| Compound | Space group | Case | Theory | Remark | Result |
|---|---|---|---|---|---|
| Si | Fd-3m | Co on Si's site at the perfect 60° dislocation, Burgers vector 1/2⟨110⟩, line along ⟨110⟩, glide plane (111), core structure: glide set, with a 5/7 ring and its core atoms paired along the line, one defect per 15.4 Å of line | DFT (r2SCAN) | not checked against measurements | bulk defect level (+1/0) above Ev 0.19 eV; bulk defect level (0/-1) above Ev 0.49 eV |
| gallium arsenide | #216 | Ni interstitial at the Ga core of the vacancy-type Frank partial, partial with b = 1/3⟨111⟩ bounding a (111) stacking fault, ξ ∥ ⟨110⟩, lowest-energy core of those found, 1 defect per 16.0 Å of line length | DFT (r2SCAN) | not checked against measurements | bulk defect level (+1/0) above Ev 0.17 eV |
| ZnTe | F-43m | Na on Zn's site at the perfect screw dislocation, Burgers vector 1/2⟨110⟩, line along ⟨110⟩, lowest core structure found, one defect per 17.3 Å of line | DFT (r2SCAN) | not checked against measurements | Fermi level above the bulk VBM at which the defect at the core changes between charge states +1 and -1 0.28 eV |